| crystal | space group | method | remark | E_form [eV/atom] |
|---|---|---|---|---|
| Sc2C3N6 | C2/m | OFR2 | - | -0.79 |
| UAsTe | P4/nmm | SCAN+rVV10 | doubtful: it includes the strain energy of another functional's geometry | -0.59 |
| WMo2S4Te2 | Cm | SOGGA | doubtful: it includes the strain energy of another functional's geometry | -0.72 |
| Mg5Rh6Sn | Cmmm | r2SCAN+D3(BJ) | - | -0.60 |
| TiHfSi | Pnma | HSE | doubtful: it includes the strain energy of another functional's geometry | -0.77 |
| Mn2FePtNi4Pd4 | P1 | r2SCAN+rVV10 | doubtful: it includes the strain energy of another functional's geometry | -0.24 |
| ZnCu2Br4 | P-42m | HSE | - | -0.79 |
| Ni3Fe2Mn | P4/mmm | r²SCAN | doubtful: it includes the strain energy of another functional's geometry | -0.05 |